DFT results

[r2SCAN+U] lepidocrocite (iron(III) oxyhydroxide) [Cmcm, orthorhombic]: occupation n_3d per Fe atom = 5.6, VBM-referenced center of mass of the occupied Fe 3d partial DOS = -5.66 eV, occupation n_2p per O atom = 5.1, VBM-referenced center of mass of the occupied O 2p partial DOS = -3.15 eV, occupation n_1s per H atom = 0.4, VBM-referenced center of mass of the occupied H 1s partial DOS = -6.88 eV
[r2SCAN] L21 HoAu2In: occupation n_5d per Ho atom = 2.3, barycentre of the filled part of the Ho 5d band referenced to the Fermi energy = -3.06 eV, occupation n_5d per Au atom = 9.6, barycentre of the filled part of the Au 5d band referenced to the Fermi energy = -4.91 eV, occupation n_5s per In atom = 1.2, barycentre of the filled part of the In 5s band referenced to the Fermi energy = -6.00 eV
[r2SCAN] Ag2HfF7 [C2/c, monoclinic]: occupation n_4d per Ag atom = 9.6, VBM-referenced center of mass of the occupied Ag 4d partial DOS = -1.56 eV, occupation n_5d per Hf atom = 1.4, VBM-referenced center of mass of the occupied Hf 5d partial DOS = -4.78 eV, occupation n_2p per F atom = 5.6, VBM-referenced center of mass of the occupied F 2p partial DOS = -3.60 eV
[r2SCAN] Ag3Ga(PO4)2 [C2/m, monoclinic]: occupation n_3p per P atom = 1.1, VBM-referenced center of mass of the occupied P 3p partial DOS = -6.00 eV, occupation n_2p per O atom = 5.0, VBM-referenced center of mass of the occupied O 2p partial DOS = -3.72 eV
[r2SCAN] YbMnGe [Pnma, orthorhombic]: occupation n_5d per Yb atom = 1.9, barycentre of the filled part of the Yb 5d band referenced to the Fermi energy = -3.61 eV, occupation n_4f per Yb atom = 13.7, barycentre of the filled part of the Yb 4f band referenced to the Fermi energy = -0.30 eV, occupation n_3d per Mn atom = 5.5, barycentre of the filled part of the Mn 3d band referenced to the Fermi energy = -3.44 eV
[r2SCAN] YFeCo2 [R-3m]: occupation n_4d per Y atom = 2.3, barycentre of the filled part of the Y 4d band referenced to the Fermi energy = -2.39 eV, occupation n_3d per Fe atom = 6.7, barycentre of the filled part of the Fe 3d band referenced to the Fermi energy = -2.84 eV, occupation n_3d per Co atom = 7.8, barycentre of the filled part of the Co 3d band referenced to the Fermi energy = -2.31 eV
[r2SCAN] Li3GaAl2O6 [C2/m, monoclinic]: occupation n_2p per O atom = 5.2, VBM-referenced center of mass of the occupied O 2p partial DOS = -2.20 eV
[r2SCAN] AcPuN2Br [P21/m]: occupation n_6d per Ac atom = 1.4, VBM-referenced center of mass of the occupied Ac 6d partial DOS = -2.99 eV, occupation n_5f per Ac atom = 0.4, VBM-referenced center of mass of the occupied Ac 5f partial DOS = -2.70 eV, occupation n_6d per Pu atom = 1.7, VBM-referenced center of mass of the occupied Pu 6d partial DOS = -3.08 eV
[r2SCAN] BiTiSbO6 [P312, trigonal]: occupation n_6s per Bi atom = 1.8, VBM-referenced center of mass of the occupied Bi 6s partial DOS = -8.46 eV, occupation n_6p per Bi atom = 1.2, VBM-referenced center of mass of the occupied Bi 6p partial DOS = -4.35 eV, occupation n_3d per Ti atom = 1.9, VBM-referenced center of mass of the occupied Ti 3d partial DOS = -3.79 eV
[r2SCAN+rVV10] La6Co2Rh [P-31m, trigonal]: occupation n_4d per Rh atom = 8.3, barycentre of the filled part of the Rh 4d band referenced to the Fermi energy = -2.92 eV
[r2SCAN+rVV10] Li3PaSn2Te6 [C2/m, monoclinic]: occupation n_5s per Te atom = 1.7, VBM-referenced center of mass of the occupied Te 5s partial DOS = -10.95 eV, occupation n_5p per Te atom = 4.5, VBM-referenced center of mass of the occupied Te 5p partial DOS = -2.42 eV
[r2SCAN] HfFeSb [F-43m, cubic]: occupation n_5d per Hf atom = 3.2, barycentre of the filled part of the Hf 5d band referenced to the Fermi energy = -2.35 eV, occupation n_3d per Fe atom = 7.0, barycentre of the filled part of the Fe 3d band referenced to the Fermi energy = -1.91 eV, occupation n_5s per Sb atom = 1.5, barycentre of the filled part of the Sb 5s band referenced to the Fermi energy = -10.50 eV
[r2SCAN+rVV10] C16H16N2 [P21/c]: occupation n_2p per C atom = 2.9, VBM-referenced center of mass of the occupied C 2p partial DOS = -4.61 eV, occupation n_1s per H atom = 0.7, VBM-referenced center of mass of the occupied H 1s partial DOS = -5.31 eV, occupation n_2p per N atom = 3.3, VBM-referenced center of mass of the occupied N 2p partial DOS = -3.74 eV
[r2SCAN+rVV10] C24H32N6NiO12 [P-1, triclinic]: occupation n_2p per N atom = 3.5, VBM-referenced center of mass of the occupied N 2p partial DOS = -5.97 eV, occupation n_1s per H atom = 0.6, VBM-referenced center of mass of the occupied H 1s partial DOS = -6.44 eV, occupation n_3d per Ni atom = 8.3, VBM-referenced center of mass of the occupied Ni 3d partial DOS = -1.44 eV
[r2SCAN] Ca4Ga3Al [Pmm2, orthorhombic]: occupation n_4s per Ga atom = 1.4, barycentre of the filled part of the Ga 4s band referenced to the Fermi energy = -6.00 eV, occupation n_4p per Ga atom = 2.9, barycentre of the filled part of the Ga 4p band referenced to the Fermi energy = -1.69 eV, occupation n_3p per Al atom = 2.8, barycentre of the filled part of the Al 3p band referenced to the Fermi energy = -1.70 eV
[r2SCAN] Zr12AgIn3 [P4/mmm, tetragonal]: occupation n_4d per Zr atom = 3.1, barycentre of the filled part of the Zr 4d band referenced to the Fermi energy = -1.36 eV, occupation n_4d per Ag atom = 9.7, barycentre of the filled part of the Ag 4d band referenced to the Fermi energy = -4.91 eV, occupation n_5s per In atom = 1.1, barycentre of the filled part of the In 5s band referenced to the Fermi energy = -6.26 eV
[r2SCAN] Ti4Zn5Ga [C2/m]: occupation n_4p per Ga atom = 3.0, barycentre of the filled part of the Ga 4p band referenced to the Fermi energy = -3.08 eV
[r2SCAN+rVV10] C15H17N3O4 [P-1, triclinic]: occupation n_2p per C atom = 2.7, VBM-referenced center of mass of the occupied C 2p partial DOS = -5.26 eV, occupation n_1s per H atom = 0.6, VBM-referenced center of mass of the occupied H 1s partial DOS = -6.03 eV, occupation n_2p per O atom = 4.4, VBM-referenced center of mass of the occupied O 2p partial DOS = -4.38 eV
[r2SCAN+rVV10] C6H14Cl2CuN6O4 [P2_1/c, monoclinic]: occupation n_2p per N atom = 4.0, VBM-referenced center of mass of the occupied N 2p partial DOS = -5.75 eV, occupation n_1s per H atom = 0.5, VBM-referenced center of mass of the occupied H 1s partial DOS = -7.41 eV, occupation n_3p per Cl atom = 5.6, VBM-referenced center of mass of the occupied Cl 3p partial DOS = -1.97 eV
[r2SCAN] La5Sc4Ga4 [I4/m, tetragonal]: occupation n_5d per La atom = 2.1, barycentre of the filled part of the La 5d band referenced to the Fermi energy = -1.25 eV, occupation n_4f per La atom = 0.1, barycentre of the filled part of the La 4f band referenced to the Fermi energy = -0.82 eV, occupation n_3d per Sc atom = 1.7, barycentre of the filled part of the Sc 3d band referenced to the Fermi energy = -1.13 eV
[r2SCAN] La3Co7Pt2 [R-3m, rhombohedral]: occupation n_5d per La atom = 2.6, barycentre of the filled part of the La 5d band referenced to the Fermi energy = -2.55 eV, occupation n_4f per La atom = 0.2, barycentre of the filled part of the La 4f band referenced to the Fermi energy = -1.75 eV, occupation n_3d per Co atom = 7.7, barycentre of the filled part of the Co 3d band referenced to the Fermi energy = -2.23 eV
[r2SCAN+rVV10] Cd(NH2)I [Pmma, orthorhombic]: occupation n_5p per I atom = 5.7, VBM-referenced center of mass of the occupied I 5p partial DOS = -1.39 eV
[r2SCAN] TiZnAl [Imma, orthorhombic]: occupation n_3d per Ti atom = 3.0, barycentre of the filled part of the Ti 3d band referenced to the Fermi energy = -1.27 eV, occupation n_3d per Zn atom = 9.9, barycentre of the filled part of the Zn 3d band referenced to the Fermi energy = -7.78 eV, occupation n_3p per Al atom = 3.0, barycentre of the filled part of the Al 3p band referenced to the Fermi energy = -3.56 eV
[r2SCAN] Ir2Sn3 [P6_3/mmc, hexagonal]: occupation n_5d per Ir atom = 8.2, barycentre of the filled part of the Ir 5d band referenced to the Fermi energy = -2.59 eV, occupation n_5s per Sn atom = 1.4, barycentre of the filled part of the Sn 5s band referenced to the Fermi energy = -7.68 eV, occupation n_5p per Sn atom = 2.5, barycentre of the filled part of the Sn 5p band referenced to the Fermi energy = -3.68 eV